Simulation summary

[PET-OMat-S (machine-learned potential)] Hg2Sn2S3Te (space group Pmmm): bulk elastic modulus = 51 GPa